First-principles data

binary-encounter-Bethe (BEB) theory on Hartree-Fock orbitals with an ωB97M-V threshold run on gaseous PdOBr, name: bromooxopalladium (remark: not checked against measurements; its ionization threshold is unsure) finished: σ_ion (total, electron impact, 10 eV) = 0.0163 Å²
binary-encounter-Bethe (BEB) theory on G0W0 levels//ωB97X-D3(BJ) run on gaseous GeMe3(NH2), name: aminotrimethylgermane (remark: not checked against measurements) finished: σ_ion (total, electron impact, 10 eV) = 0.0889 Å², σ_ion (total, electron impact, 12 eV) = 0.655 Å², σ_ion (total, electron impact, 15 eV) = 2.28 Å², σ_ion (total, electron impact, 20 eV) = 6.15 Å², σ_ion (total, electron impact, 30 eV) = 11.5 Å², σ_ion (total, electron impact, 50 eV) = 15.6 Å²
binary-encounter-Bethe (BEB) theory on G0W0 levels//ωB97X-D3(BJ) run on gaseous ZrF2(NMe2)2, name: bis(dimethylamido)difluorozirconium (remark: not checked against measurements) finished: σ_ion (total, electron impact, 10 eV) = 0.345 Å², σ_ion (total, electron impact, 12 eV) = 1.03 Å², σ_ion (total, electron impact, 15 eV) = 2.70 Å², σ_ion (total, electron impact, 20 eV) = 7.50 Å², σ_ion (total, electron impact, 30 eV) = 14.8 Å², σ_ion (total, electron impact, 50 eV) = 21.3 Å²
binary-encounter-Bethe (BEB) theory on G0W0 levels//ωB97X-D3(BJ) run on gaseous IrCl2(NH2), name: amidodichloroiridium (remark: not checked against measurements) finished: σ_ion (total, electron impact, 10 eV) = 0.452 Å², σ_ion (total, electron impact, 12 eV) = 1.32 Å², σ_ion (total, electron impact, 15 eV) = 3.66 Å², σ_ion (total, electron impact, 20 eV) = 7.50 Å², σ_ion (total, electron impact, 30 eV) = 12.4 Å², σ_ion (total, electron impact, 50 eV) = 16.2 Å²
binary-encounter-Bethe (BEB) theory on G0W0 levels//ωB97X-D3(BJ) run on gaseous AlH2, name: aluminium dihydride (remark: not checked against measurements) finished: σ_ion (total, electron impact, 10 eV) = 0.377 Å², σ_ion (total, electron impact, 12 eV) = 0.824 Å², σ_ion (total, electron impact, 15 eV) = 1.73 Å², σ_ion (total, electron impact, 20 eV) = 3.10 Å², σ_ion (total, electron impact, 30 eV) = 4.41 Å², σ_ion (total, electron impact, 50 eV) = 4.88 Å²
binary-encounter-Bethe (BEB) theory on G0W0 levels//ωB97X-D3(BJ) run on gaseous GaMe2(NEtMe), name: (ethylmethylamido)dimethylgallium (remark: not checked against measurements) finished: σ_ion (total, electron impact, 10 eV) = 0.348 Å², σ_ion (total, electron impact, 12 eV) = 1.08 Å², σ_ion (total, electron impact, 15 eV) = 3.12 Å², σ_ion (total, electron impact, 20 eV) = 7.97 Å², σ_ion (total, electron impact, 30 eV) = 14.8 Å², σ_ion (total, electron impact, 50 eV) = 20.3 Å²
binary-encounter-Bethe (BEB) theory on G0W0 levels//ωB97X-D3(BJ) run on gaseous BF(NH2), name: amidofluoroboron (remark: not checked against measurements) finished: σ_ion (total, electron impact, 10 eV) = 0.0881 Å², σ_ion (total, electron impact, 12 eV) = 0.277 Å², σ_ion (total, electron impact, 15 eV) = 0.717 Å², σ_ion (total, electron impact, 20 eV) = 1.62 Å², σ_ion (total, electron impact, 30 eV) = 3.32 Å², σ_ion (total, electron impact, 50 eV) = 4.94 Å²
binary-encounter-Bethe (BEB) theory on G0W0 levels//ωB97X-D3(BJ) run on gaseous Zn(tBu)2, name: bis(tert-butyl)zinc (remark: not checked against measurements) finished: σ_ion (total, electron impact, 10 eV) = 0.440 Å², σ_ion (total, electron impact, 12 eV) = 1.27 Å², σ_ion (total, electron impact, 15 eV) = 3.95 Å², σ_ion (total, electron impact, 20 eV) = 10.0 Å², σ_ion (total, electron impact, 30 eV) = 18.7 Å², σ_ion (total, electron impact, 50 eV) = 25.6 Å²
binary-encounter-Bethe (BEB) theory on G0W0 levels//ωB97X-D3(BJ) run on gaseous MoO2(acac)2, name: bis(acetylacetonato)dioxomolybdenum (remark: not checked against measurements) finished: σ_ion (total, electron impact, 10 eV) = 0.266 Å², σ_ion (total, electron impact, 12 eV) = 1.39 Å², σ_ion (total, electron impact, 15 eV) = 4.52 Å², σ_ion (total, electron impact, 20 eV) = 12.5 Å², σ_ion (total, electron impact, 30 eV) = 24.7 Å², σ_ion (total, electron impact, 50 eV) = 35.7 Å²
binary-encounter-Bethe (BEB) theory on G0W0 levels//ωB97X-D3(BJ) run on gaseous ZnMe2(PH3), name: dimethyl(phosphine)zinc (remark: not checked against measurements) finished: σ_ion (total, electron impact, 10 eV) = 0.163 Å², σ_ion (total, electron impact, 12 eV) = 0.760 Å², σ_ion (total, electron impact, 15 eV) = 2.43 Å², σ_ion (total, electron impact, 20 eV) = 5.88 Å², σ_ion (total, electron impact, 30 eV) = 10.7 Å², σ_ion (total, electron impact, 50 eV) = 14.3 Å²
binary-encounter-Bethe (BEB) theory on G0W0 levels//ωB97X-D3(BJ) run on gaseous Ta(NtBu)F2, name: (tert-butylimido)difluorotantalum (remark: not checked against measurements) finished: σ_ion (total, electron impact, 10 eV) = 0.232 Å², σ_ion (total, electron impact, 12 eV) = 0.914 Å², σ_ion (total, electron impact, 15 eV) = 2.66 Å², σ_ion (total, electron impact, 20 eV) = 7.13 Å², σ_ion (total, electron impact, 30 eV) = 13.6 Å², σ_ion (total, electron impact, 50 eV) = 19.1 Å²
binary-encounter-Bethe (BEB) theory on G0W0 levels//ωB97X-D3(BJ) run on gaseous CuF(vtms), name: fluoro(vinyltrimethylsilane)copper (remark: not checked against measurements) finished: σ_ion (total, electron impact, 10 eV) = 0.0359 Å², σ_ion (total, electron impact, 12 eV) = 0.465 Å², σ_ion (total, electron impact, 15 eV) = 2.12 Å², σ_ion (total, electron impact, 20 eV) = 6.50 Å², σ_ion (total, electron impact, 30 eV) = 13.2 Å², σ_ion (total, electron impact, 50 eV) = 19.3 Å²
binary-encounter-Bethe (BEB) theory on G0W0 levels//ωB97X-D3(BJ) run on gaseous TiF4(PMe3), name: tetrafluoro(trimethylphosphine)titanium (remark: not checked against measurements) finished: σ_ion (total, electron impact, 10 eV) = 0.00562 Å², σ_ion (total, electron impact, 12 eV) = 0.258 Å², σ_ion (total, electron impact, 15 eV) = 1.11 Å², σ_ion (total, electron impact, 20 eV) = 5.18 Å², σ_ion (total, electron impact, 30 eV) = 11.7 Å², σ_ion (total, electron impact, 50 eV) = 17.8 Å²
binary-encounter-Bethe (BEB) theory on G0W0 levels//ωB97X-D3(BJ) run on gaseous Cu(NH2)2, name: diamidocopper (remark: not checked against measurements) finished: σ_ion (total, electron impact, 10 eV) = 0.209 Å², σ_ion (total, electron impact, 12 eV) = 0.760 Å², σ_ion (total, electron impact, 15 eV) = 1.82 Å², σ_ion (total, electron impact, 20 eV) = 3.69 Å², σ_ion (total, electron impact, 30 eV) = 6.31 Å², σ_ion (total, electron impact, 50 eV) = 8.74 Å²
binary-encounter-Bethe (BEB) theory on Hartree-Fock orbitals with an ωB97M-V threshold run on gaseous NbCl4(NHtBu), name: (tert-butylamido)tetrachloroniobium (remark: not checked against measurements) finished: σ_ion (total, electron impact, 10 eV) = 0.00762 Å², σ_ion (total, electron impact, 12 eV) = 0.316 Å², σ_ion (total, electron impact, 15 eV) = 2.50 Å², σ_ion (total, electron impact, 20 eV) = 8.91 Å², σ_ion (total, electron impact, 30 eV) = 18.0 Å², σ_ion (total, electron impact, 50 eV) = 25.8 Å²
binary-encounter-Bethe (BEB) theory on G0W0 levels//ωB97X-D3(BJ) run on gaseous BH2(CO), name: carbonyldihydridoboron (remark: not checked against measurements) finished: σ_ion (total, electron impact, 10 eV) = 0.0814 Å², σ_ion (total, electron impact, 12 eV) = 0.243 Å², σ_ion (total, electron impact, 15 eV) = 0.585 Å², σ_ion (total, electron impact, 20 eV) = 1.70 Å², σ_ion (total, electron impact, 30 eV) = 3.59 Å², σ_ion (total, electron impact, 50 eV) = 5.20 Å²